PBEsol ΔSCF on r²SCAN+rVV10 geometries gives an O atom (in CH3O; bonded to C, and to Hf of the surface; accepting an H bond from O) of reacted MeOH (split into CH3O (on Hf) and H (on O)) on clean (001)-oriented monoclinic HfO₂ surface (areal coverage of 0.95 per square nanometer) (remark: its lab check passed, but had no case like this; the surface is metastable, as it has a lower form; other products may be lower) a core-level O 1s binding energy (from the vacuum level of the adsorbate-free surface, calibrated to one measured line) of 537.11 eV and a core-level O 1s binding-energy shift (relative to the substrate's own line) of 0.92 eV.